Simulation summary

| formula | symmetry | system | theory | distance from B to its nearest atom (at the core, charge 0) [Å] | Löwdin charge of B (at the core, charge 0) [e] | distance of its best site from the core's centre (charge 0) [Å] | excess Voronoi volume of its best site in the clean core (charge 0) [%] |
|---|---|---|---|---|---|---|---|
| AlAs | F4̄3m, No. 216 | B_Al substitutional defect at a 90° Shockley partial with Al core, Burgers vector 1/6⟨112⟩, line along ⟨110⟩, glide plane (111), core structure: glide set, with the double-period reconstruction, one defect per 16.1 Å of line | r2SCAN | 2.13 | -0.50 | 3.0 | 6.2 |